Simulation summary

| compound | symmetry | system | functional | max. atomic spin moment ms [μ_B] |
|---|---|---|---|---|
| N4Ta3V (11-20) | P-6m2 | 5.8 Å slab | HSE | 1.536 |